transition-state theory on ωB97M-V//r2SCAN+rVV10 run on a-SiO2 with 4.1 OH/nm², etch step (*O)3Si(OH) + HF(g) + NH3(g) → (*O)2SiF(OH) + *OH + NH3(g) (HF breaking the Si-O back bond, with NH3 as the proton's relay), at one SiO₄ unit with initial-state Si–O distances of 1.60, 1.63, 1.64 and 1.64 Å, lateral cell area 1.45 nm² (remark: r2SCAN+rVV10 missed its lab check on barriers; a higher saddle may lie on the way; one patch of a glass that a learned potential made; one site of one small amorphous model; the products lie above the transition state; the saddle covers only a later part of the step; the surface is metastable, as it has a lower form) finished: log10 of the rate constant of crossing the barrier in s⁻¹ (from the adsorbed state, 25 °C) = 0.0, log10 of the rate constant of crossing the barrier in s⁻¹ (from the adsorbed state, 250 °C) = 5.4, log10 of the rate constant of crossing the barrier in s⁻¹ (from the adsorbed state, 600 °C) = 8.4
transition-state theory on ωB97M-V//r2SCAN+rVV10 run on β-Si3N4(0001) with 6.0 NH2 and 6.0 NH per nm², reaction N-H* + SiMe2(NMe2)2 → N-SiMe(NMe2)2* + CH4 (first ligand exchange), 1.50 nm² cell (remark: r2SCAN+rVV10 missed its lab check on barriers) finished: log10 of the rate constant of crossing the barrier in s⁻¹ (from the adsorbed state, 100 °C) = -23.5, log10 of the rate constant of crossing the barrier in s⁻¹ (from the adsorbed state, 200 °C) = -16.0, log10 of the rate constant of crossing the barrier in s⁻¹ (from the adsorbed state, 300 °C) = -11.2, log10 of the rate constant of crossing the barrier in s⁻¹ (from the adsorbed state, 400 °C) = -7.8
transition-state theory on r2SCAN+rVV10 run on otherwise clean Ge(001)-2×1, with its top layer of Si, reaction Cl* + H* → HCl(g) (recombinative desorption) at neighbouring atoms of two dimers in one row (Si-Cl and Si-H), 2.56 nm² cell (remark: this method missed its lab check on barriers; a state with two lone dangling bonds may have a lower, spin-polarized form; the products lie above the transition state; the saddle may be that of another motion) finished: log10 of the rate constant of crossing the barrier in s⁻¹ (300 °C) = -8.2, log10 of the rate constant of crossing the barrier in s⁻¹ (400 °C) = -4.9, log10 of the rate constant of crossing the barrier in s⁻¹ (500 °C) = -2.5
transition-state theory on r2SCAN+rVV10 run on bare (10-10) surface of wurtzite ZnO, reaction MoO2Cl2 → MoO2Cl* + Cl* (dissociative adsorption), in-plane supercell area 1.34 nm² (remark: this method missed its lab check on barriers; a lower path may exist) finished: log10 of the rate constant of crossing the barrier in s⁻¹ (from the adsorbed state, 100 °C) = 9.0, log10 of the rate constant of crossing the barrier in s⁻¹ (from the adsorbed state, 200 °C) = 9.6, log10 of the rate constant of crossing the barrier in s⁻¹ (from the adsorbed state, 300 °C) = 10.0, log10 of the rate constant of crossing the barrier in s⁻¹ (from the adsorbed state, 400 °C) = 10.3
transition-state theory on HSE06-D3(BJ)//r2SCAN+rVV10 run on otherwise clean (2×1)-Si(001) with a lone C atom right below the active site, reaction BH2* → BH* + H* (decomposition of an adsorbed fragment; the group's H moves to a surface Si atom that is three or more bonds from its site, and its B atom bonds to a surface Si atom that is two bonds from its site) at the two atoms of one dimer (Si-BH2 and Si-H), in-plane supercell area 2.36 nm² (remark: r2SCAN+rVV10 missed its lab check on barriers; the surface rearranged as it relaxed) finished: log10 of the rate constant of crossing the barrier in s⁻¹ (400 °C) = 6.2, log10 of the rate constant of crossing the barrier in s⁻¹ (600 °C) = 7.7, log10 of the rate constant of crossing the barrier in s⁻¹ (800 °C) = 8.6, log10 of the rate constant of crossing the barrier in s⁻¹ (1000 °C) = 9.3
transition-state theory on HSE06-D3(BJ)//r2SCAN+rVV10 run on Si(100)-(2×1), with one H on each dimer atom, reaction Si-H* + SiH4 → Si-SiH3* + H2 (ligand exchange on a hydrogen-ended surface), 1.18 nm² cell (remark: not checked against measurements) finished: log10 of the rate constant of crossing the barrier in s⁻¹ (from the adsorbed state, 300 °C) = -9.5, log10 of the rate constant of crossing the barrier in s⁻¹ (from the adsorbed state, 400 °C) = -6.4
transition-state theory on HSE06-D3(BJ)//r2SCAN+rVV10 run on otherwise uncovered (10-10) surface of Al0.25Ga0.75N, reaction Mg(C5H5)2(g) + NH2* → NH(MgC5H5)* + C5H6(g) (exchange with a surface group; the two bonds swap partners) at a surface Ga atom, H bonded to a neighbouring N, A = 1.29 nm² per cell (remark: not checked against measurements; a higher saddle may lie on the way; crowded by its periodic images; one random arrangement of the alloy; the saddle covers only a later part of the step) finished: log10 of the rate constant of crossing the barrier in s⁻¹ (from the start of the path, 700 °C) = 4.7, log10 of the rate constant of crossing the barrier in s⁻¹ (from the start of the path, 900 °C) = 6.2, log10 of the rate constant of crossing the barrier in s⁻¹ (from the start of the path, 1100 °C) = 7.2
transition-state theory on ωB97M-V//r2SCAN+rVV10 run on a-InGaZnO4 with 6.9 OH/nm², reaction O-AlMe(OiPr)* + H2O → O-Al(OH)(OiPr)* + CH4 (co-reactant's ligand exchange; following O-H* + AlMe2(OiPr) → O-AlMe(OiPr)* + CH4; the grafted Al is bonded to two O of the surface), in-plane supercell area 1.16 nm² (remark: r2SCAN+rVV10 missed its lab check on barriers; one patch of a glass that a learned potential made) finished: log10 of the rate constant of crossing the barrier in s⁻¹ (from the adsorbed state, 400 °C) = 2.5
transition-state theory on HSE06-D3(BJ)//r2SCAN+rVV10 run on GaN(10-10), with one OH on each top Ga and one H on each top N, etch step *Ga + *OH + HCl(g) + H2O(g) → *Ga-Cl + H2O(g) + H2O(g) (HCl turning OH into H2O, with H2O as the proton's relay), 0.99 nm² cell (remark: not checked against measurements; the products lie above the transition state) finished: log10 of the rate constant of crossing the barrier in s⁻¹ (from an intermediate, 25 °C) = 7.5, log10 of the rate constant of crossing the barrier in s⁻¹ (from an intermediate, 250 °C) = 10.0, log10 of the rate constant of crossing the barrier in s⁻¹ (from an intermediate, 600 °C) = 11.4
transition-state theory on HSE06-D3(BJ)//r2SCAN+rVV10 with a ωB97M-V cluster correction run on Ge(111) with a monolayer of H (one on each outermost Ge atom), etch step (*Ge)3GeH + HF(g) + H2O(g) → (*Ge)3GeF + H2(g) + H2O(g) (HF replacing H, with H2O as the proton's relay), A_cell = 1.25 nm² (remark: r2SCAN+rVV10 missed its lab check on barriers) finished: log10 of the rate constant of crossing the barrier in s⁻¹ (from the adsorbed state, 25 °C) = -16.6, log10 of the rate constant of crossing the barrier in s⁻¹ (from the adsorbed state, 250 °C) = -5.0, log10 of the rate constant of crossing the barrier in s⁻¹ (from the adsorbed state, 600 °C) = 1.2
transition-state theory on rev-vdW-DF2//r2SCAN+rVV10 run on hydroxylated alpha-Al2O3 (0001) surface with 15.3 bridging OH groups per square nanometre, reaction O-H* + Zr(NEtMe)4 → O-Zr(NEtMe)3* + HNEtMe (first ligand exchange), in-plane supercell area 1.37 nm² (remark: r2SCAN+rVV10 missed its lab check on barriers) finished: log10 of the rate constant of crossing the barrier in s⁻¹ (from the adsorbed state, 100 °C) = 8.0, log10 of the rate constant of crossing the barrier in s⁻¹ (from the adsorbed state, 200 °C) = 8.9, log10 of the rate constant of crossing the barrier in s⁻¹ (from the adsorbed state, 300 °C) = 9.6, log10 of the rate constant of crossing the barrier in s⁻¹ (from the adsorbed state, 400 °C) = 10.0
transition-state theory on rev-vdW-DF2//r2SCAN+rVV10 run on (110) MgF2 surface, ligand transfer F* + Si(CH3)4 → CH3* + SiF(CH3)3, which hands CH3 to a top Mg atom (originally bonded to 5 F), 1.58 nm² slab cell (remark: r2SCAN+rVV10 missed its lab check on barriers) finished: log10 of the rate constant of crossing the barrier in s⁻¹ (from the adsorbed state, 150 °C) = -15.6, log10 of the rate constant of crossing the barrier in s⁻¹ (from the adsorbed state, 250 °C) = -10.1, log10 of the rate constant of crossing the barrier in s⁻¹ (from the adsorbed state, 350 °C) = -6.3